DFT results

[r2SCAN molecular dynamics] BN (F-43m), recoiling B atom, bonded to 4 N, 184-atom cell at 0 K, kicked about 3° off [110], 38° from pointing at a bonded neighbour, on a line that passes 0.1 Å from the B atom 2.5 Å ahead, one trajectory after a recoil of 27.1 eV: time to peak potential energy = 27.5 fs, PKA displacement magnitude Δr at maximum E_pot = 2.48 Å, minimum B–B distance reached in the cell = 1.33 Å, B–N distance of closest approach in the simulation cell = 1.12 Å, minimum N–N distance reached in the cell = 2.11 Å
[ωB97M-V/C-PCM//B3LYP-D4] Si-H bond oxidation by H2O2 together with HF in water, with the Si(SiH3)(OH)2-H cluster representing silicon, 3 further explicit waters, etchant at 1 mol/L, its parts already together, multistep oxidation (remark: this method missed its lab check; the change with temperature is unreliable; probably too high, as this functional overestimates saddles with a long O-O bond): per-bond log10 TST rate (rate in s⁻¹) for 1 M preassociated etchant at T = 80 °C = -5.4
[r2SCAN-D4/SMD//B3LYP-D4 with no outer waters] reduction [WOCl(OH)3(H2O)]⁻ + H⁺ + e⁻ = [WCl(OH)4(H2O)]⁻ in aqueous solution (remark: the same calculation in ωB97M-V/SMD missed its lab check; the method's mean absolute error on like measurements is 0.26 V): standard electrode potential relative to the standard hydrogen electrode (SHE) = -1.13 V
[r2SCAN] amorphous In-Ga-Zn-O (In:Ga:Zn = 2:1:3), In atom (bonded to 6 O; 2.74 Å from the defect) at interstitial H (charge +1; as a hydroxyl; nearest metals Zn at 2.4 Å, Zn at 2.5 Å, In at 2.5 Å, Ga at 2.7 Å and In at 2.7 Å) (remark: not checked against measurements; a learned potential made the glass; includes a lasting rearrangement of the glass; without the cell's charged background, about 0.2 eV higher per unit of positive charge; with the core hole its sign may differ): In 1s XPS binding energy shift (initial-state approximation) referenced to the mean of all In sites in the defect-free film = -0.64 eV, initial-state ΔBE(In 1s) vs. the same atom without the defect = 0.11 eV
[r2SCAN on HSE06 geometries] 4H-SiC (P63mc), Sc on Si's site, 4H polytype, charge 0, spin 1/2, on the quasi-cubic site of Si, about Cs symmetry, nucleus: Si with 4 C at 1.87 to 1.88 Å, 1.87 Å from the atom with the most spin, mean of 3 alike (remark: the isotropic part lacks core polarization): Fermi-contact hyperfine coupling a for silicon-29 = 23.3 MHz, anisotropic ²⁹Si hyperfine constant b (A∥ = a + 2b) = -0.74 MHz
[optB88-vdW//rev-vdW-DF2] elementary step HCOOH* → CHOH* + O* on the Ru(0001) surface precovered by 1.9 chd nm⁻², 1.59 nm² cell, chd: 1,3-cyclohexadiene (remark: the same calculation in rev-vdW-DF2 missed its lab check on clean surfaces' barriers): transition-state energy relative to the adsorbed reactant = 0.75 eV
[rev-vdW-DF2] the reaction Hf(NH3)Cl2* → Hf(HCl)(NH2)Cl* on Hf/N-terminated HfN(100) (remark: this method missed its lab check; only an estimate, as no saddle converged): transition-state energy relative to the adsorbed reactant = 1.62 eV
[r2SCAN+rVV10] CaMgSi2O6 glass, reaction Ca-O + HF → Ca-F + H-O of one molecule with one Ca-O bond, at one 2.36 Å bond picked as typical, with the attacked Ca bonded to 6 O, and the leaving O to 1 Si, 1 Mg and 1 Ca at angles of 104° and 129° to the bond (remark: this method missed its lab check on reaction energies; a learned potential made the glass; other bonds change too; the search is unsure in glasses with a metal; the attacked bond doesn't fully break): ΔEr with respect to the isolated gas molecule and the empty glass host (exothermic if < 0) = -0.25 eV
[r2SCAN] amorphous In-Zn oxide (In:Zn = 2:1), O atom (bonded to 3 In; 3.70 Å from the defect) at an O vacancy holding two H (charge +2; as one H on metal and a hydroxyl; the missing O was bonded to 4 In; nearest metals In at 2.1 Å, In at 2.3 Å, In at 2.3 Å, In at 2.7 Å and Zn at 3.7 Å) (remark: such values missed their lab check; a learned potential made the glass): NQCC C_Q for ¹⁷O = 5.59 MHz, EFG asymmetry parameter η = 0.32
[transition-state theory on RPBE//r2SCAN+rVV10] (10-10) face of α-quartz SiO2 carrying 7.6 vicinal silanol groups per nm², etch step (*O)3SiF + HF(g) → (*O)2SiF2 + *OH (HF breaking the Si-O back bond, with a neighbouring group of the surface as the proton's relay), 1.31 nm² cell (remark: r2SCAN+rVV10 missed its lab check on barriers): log₁₀ of the barrier-crossing rate (s⁻¹ per free site) from the gas phase at 25 °C and 1 Torr = -31.9, log₁₀ of the barrier-crossing rate (s⁻¹ per free site) from the gas phase at 250 °C and 1 Torr = -17.4, log₁₀ of the barrier-crossing rate (s⁻¹ per free site) from the gas phase at 600 °C and 1 Torr = -9.7, common logarithm of the rate coefficient in s⁻¹ for crossing the barrier from the adsorbed state at 25 °C = -25.8, common logarithm of the rate coefficient in s⁻¹ for crossing the barrier from the adsorbed state at 250 °C = -9.6
[LAK on r2SCAN geometries] amorphous In-Ga-O with In:Ga = 1:2, Ga atom (bonded to 5 O; to 4 O without the defect; 2.53 Å from the defect) at interstitial H (charge -1; as a hydroxyl; nearest metals Ga at 2.4 Å, Ga at 2.5 Å, Ga at 2.6 Å, Ga at 2.6 Å and In at 2.8 Å) (remark: such values missed their lab check; a learned potential made the glass; metals trap two of the electrons, and in HSE06 such forms are almost never as stable as charge +1; includes a lasting rearrangement of the glass): gallium-71 quadrupolar coupling C_Q = -17.0 MHz
[harmonic transition-state theory on optB88-vdW//rev-vdW-DF2] the reaction H2* → 2 H* on Si-terminated NiSi2(111) precovered with 13.0 Si per nm², 1.15 nm² cell (remark: the same calculation in rev-vdW-DF2 missed its lab check on clean surfaces' barriers; the surface itself rearranges): 200 °C forward rate constant, log10(k/s⁻¹) = 4.6, 300 °C forward rate constant, log10(k/s⁻¹) = 5.5, 400 °C forward rate constant, log10(k/s⁻¹) = 6.2, log10 of the reverse rate coefficient in s⁻¹ per surface site at 300 °C, for unit coverages of the reacting species = 3.2, log10 of the reactive sticking coefficient at 300 °C = -6.0